{"formula": "(0001)-oriented Pd3Se2 surface", "sg": "R32, #155", "case": "10.4-Å-thick slab", "xc": "optB88-vdW", "work function [eV]": 5.24}
{"formula": "(10-11)-oriented Ta5Ni8 surface", "sg": "R-3m, #166", "case": "4.1-Å-thick slab", "xc": "optB88-vdW", "electronic density of states near the Fermi level (within about 0.2 eV) [states/eV per atom]": 1.240}
{"formula": "B2Si2Ge2AsP", "sg": "P-4, #81", "xc": "PET-OMat-S (machine-learned potential)", "mean atomic volume [Å^3/atom]": 16.8}
{"formula": "Ca2Ge3O8", "sg": "C2/m", "case": "(110) surface, 15.4 Å film", "xc": "HSE06", "computed bandgap energy [eV]": 4.87}
{"formula": "V3Cu", "sg": "Cmmm", "case": "(010) surface, 9.7 Å film", "xc": "PBEsol", "work function [eV]": 4.54}
{"formula": "Hf2Zr2TiN5", "sg": "I4mm", "case": "(110) surface, 9.0 Å film", "xc": "PBEsol", "work function [eV]": 2.29}
{"formula": "Mg3La3Ir2Au", "sg": "P-62m", "case": "(10-10) surface, 6.5 Å film", "xc": "r2SCAN+SOC", "work function [eV]": 2.66}
{"formula": "L12 VIr3", "xc": "r²SCAN", "electronic density of states near the Fermi level (within about 0.4 eV) [states/eV per atom]": 0.584}
{"formula": "H4NI", "sg": "P4/nmm, #129", "experiment": "H4NI (8-coordinate, Pm-3m): bulk modulus = 18.8 GPa (8-coordinate polymorph)", "xc": "HSE06+D3", "bulk modulus B_0 [GPa]": 12}
{"formula": "Nb2Au", "sg": "P4/nmm", "case": "(100) surface, 8.4 Å film", "xc": "HISS+SOC", "work function [eV]": 3.74}
{"formula": "Rb3KIn4Sb4H4", "sg": "R3m", "xc": "PET-OMat-S (machine-learned potential)", "C44 [GPa]": 6.65, "max. Γ phonon freq. (computed cell) [cm⁻¹]": 1354, "mixing enthalpy with respect to R3m KInSbH and R3m RbInSbH [meV atom⁻¹]": 0.251, "Hill-averaged Poisson ratio": 0.277, "longitudinal wave speed c_L in a polycrystal [km/s]": 2.868, "v_t (polycrystal) [km/s]": 1.592}
{"formula": "Cd4HgO5", "sg": "I4/m", "case": "(001) surface, 7.1 Å film", "xc": "HSE06", "remark": "doubtful", "computed direct gap E_g,dir [eV]": 0.819}